Calculated properties

A neutral Mn vacancy in MnCo3Si6 (Immm) was studied in r2SCAN meta-GGA, where its change in net spin moment caused by a single vacancy equals 0.00 μ_B.

tetragonal TcSmGe (P4/nmm) was studied in r2SCAN meta-GGA, where its mass per unit volume equals 8.71 g/cc and its electronic density of states at the Fermi level N(E_F) equals 0.815 per eV per atom.

Ta6Au5C4 (R-3m) was studied in r2SCAN meta-GGA, where its mass per unit volume equals 16.30 g/cc, its formation energy ΔE_cp relative to the most competing phases equals 11 meV atom⁻¹, its energy of cohesion equals 6.82 eV atom⁻¹ and its electronic density of states at the Fermi level N(E_F) equals 0.44 per eV per atom.

monoclinic Ba3Ge2Si2Te (Cm) was studied in r2SCAN+rVV10, where its formation energy from the elements equals -0.90 eV atom⁻¹.

hexagonal Ga6Sc12CsTe12 (P-62m) was studied in r2SCAN+rVV10, where its bulk modulus K equals 33 GPa.

Within r2SCAN+rVV10, a (110)-oriented surface of monoclinic Ga3Mo3Ge2As (C2) is found to have a surface energy σ of 1.94 J m⁻².

trigonal Hf2MgLiB6 (P-3m1) was studied in r2SCAN meta-GGA, where its volume equals 10.9 A^3/atom.

Within r2SCAN+D4, orthorhombic antimony selenobromide (Pnma) is found to have a shear modulus μ of 9 GPa and a Young's modulus of elasticity of 23 GPa.